Calculated properties

According to HISS, Mo3S2Se3Te [Cm] has a calculated direct band gap of 1.895 eV and a hole conductivity effective mass (directional harmonic mean) of 0.808 m₀.
In experiments on bulk Ga2O3 (α (corundum), R-3c), the smallest direct gap is 5.3 eV. At the HSE06@PBE level, the (0001) surface of alpha-gallium(III) oxide [R-3c] (t_film = 9.0 Å) shows a calculated direct band gap of 4.632 eV.
According to HSE12s, the (100) surface of orthorhombic perovskite zinc metagermanate (t_film = 10.1 Å) has a calculated direct band gap of 3.797 eV.
At the r2SCAN level, the (010) surface of InAl3P2As2 [Cm] (t_film = 10.0 Å) shows a calculated direct band gap of 1.593 eV.
According to GW (G0W0@r2SCAN), the (001) surface of CdZrF6 (cadmium hexafluorozirconate) [Fm-3m] (t_film = 8.4 Å) has a calculated direct band gap of 10.21 eV.
According to r2SCAN, the (001) surface of CsBF4 [Pnma] (11.5 Å film) has a calculated direct band gap of 8.463 eV.
According to LDA, the (001) surface of perovskite SrIrO3 [Pnma] (11.0 Å film) (remark: doubtful: the gap is so narrow that the bands may be crossed or inverted) has a calculated direct band gap of 0.089 eV.
According to HSE06, the (010) surface of MgCdO2 [Pmmn] (t_film = 4.5 Å) has a calculated direct band gap of 2.951 eV.
According to r2SCAN, the (001) surface of RbSbO2 [C2/c] (t_film = 4.7 Å) has a calculated direct band gap of 2.804 eV.
According to HSE03, the (100) surface of MgZn2SSe2 [I-4m2] (t_film = 4.0 Å) has a calculated direct band gap of 3.428 eV.
According to HSEsol, the (010) surface of Ba2InPbP [P21/m] (4.7 Å film) has a calculated direct band gap of 0.666 eV.
According to r2SCAN, the (010) surface of HfSiC2 [Pmc21] (t_film = 18.6 Å) has a calculated direct band gap of 0.566 eV.
Experiment gives bulk HfO2 (phase not stated) a smallest direct gap of 5.9 eV. According to GW (G0W0@PBEsol), the (010) surface of orthorhombic-I hafnia [Pbca] (t_film = 10.0 Å) has a calculated direct band gap of 5.769 eV.
At the HISS level, a sheet of WMoSSe3 [P21/m] (4 layers) shows a calculated direct band gap of 2.002 eV and a hole conductivity effective mass (directional harmonic mean) of 0.840 m₀.
According to r2SCAN, the (010) surface of Sc2Ag2SnS6 [C2/m] (5.6 Å film) has a calculated direct band gap of 1.430 eV.
According to HSE06, the (11-20) surface of Be2Zn3Se5 [R3m] (t_film = 5.8 Å) has a calculated direct band gap of 3.152 eV.